Calculated properties

1. Ga vacancy near the SiO2/Al0.25Ga0.75N interface, polar faces, 3.9 Å into the Al0.25Ga0.75N from interface 2, the N face, (000-1), of Al0.25Ga0.75N against SiO2, at a site bonded to 4 N, Fermi level at the VBM of Al0.25Ga0.75N, against α-Ga: r²SCAN (remark: one site in one model; the defect moves or rebonds away from this site; not converged with the cell's size; not checked against measurements) formation energy (q = +3) 5.63 eV
2. Ni(tmeda)(C2H4)Cl adsorbed on Al-terminated Ni2Al3(10-11), tmeda: tetramethylethylenediamine: optB88-vdW//rev-vdW-DF2 (remark: the same calculation in rev-vdW-DF2 missed its lab check; some starts fell apart, so it may be short-lived) ΔE_form, energy zero set by solid Ni and CH4, NH3, HCl and H2 gases 4.13 eV
3. AlF2 adsorbate on D0₂₃-type ZrAl3(110), Al termination: rev-vdW-DF2 (remark: this method missed its lab check) formation energy referenced to solid Al and gas-phase HF and H2 -3.83 eV
4. SiFI2 surface species on NiSi(010) with Ni and Si in the outermost layer (axis lengths b < a < c): RPBE//rev-vdW-DF2 (remark: the same calculation in rev-vdW-DF2 missed its lab check) E_f (vs. HF(g), SiH4(g), HI(g), H2(g)) -2.63 eV